Ga3AlAs4 (space group R3m), neutral Ga vacancy (site 6 of 6), 48-atom cell by r2SCAN -> average outward breathing displacement of the defect's nearest neighbours -0.202 angstrom, greatest distance moved by any host atom 0.225 angstrom
C14 Laves phase UNi2, neutral nickel vacancy (V_Ni) (site 1 of 2), 36-atom cell by PBEsol -> average outward breathing displacement of the defect's nearest neighbours -0.026 angstrom, greatest distance moved by any host atom 0.080 angstrom
Ti9ZnIn2 (space group P4/mmm), neutral Zn-on-Ti antisite (site 2 of 4), 24-atom cell by r2SCAN -> average outward breathing displacement of the defect's nearest neighbours -0.008 angstrom, greatest distance moved by any host atom 0.042 angstrom
Fe13Ir3 (space group P4/mmm), neutral iridium vacancy (V_Ir) (site 2 of 3), 32-atom cell by r2SCAN -> average outward breathing displacement of the defect's nearest neighbours -0.123 angstrom, greatest distance moved by any host atom 0.123 angstrom
BaMnWO6 (space group P312), neutral oxygen vacancy (V_O), 27-atom cell by HSE06 -> average outward breathing displacement of the defect's nearest neighbours 0.247 angstrom, greatest distance moved by any host atom 0.474 angstrom
BaPtAl6 (space group P4/mmm), neutral Pt vacancy, 32-atom cell by r2SCAN -> average outward breathing displacement of the defect's nearest neighbours 0.004 angstrom, greatest distance moved by any host atom 0.064 angstrom
Pt2NiCuAl6 (space group P3m1), neutral aluminum vacancy (V_Al) (next to 3 Ni and 3 Pt), 30-atom cell by r2SCAN -> average outward breathing displacement of the defect's nearest neighbours -0.023 angstrom, greatest distance moved by any host atom 0.059 angstrom
TiRu6Si5 (space group C2/m), neutral silicon vacancy (V_Si) (site 1 of 3), 36-atom cell by r2SCAN -> average outward breathing displacement of the defect's nearest neighbours 0.037 angstrom, greatest distance moved by any host atom 0.091 angstrom